1. Rh(100) exposed to Cu at a flux of 0.001 ML/s at 350 K: PBE hop and exchange barriers with kinetic Monte Carlo atoms entering the seed layer via the exchange mechanism 0.0 %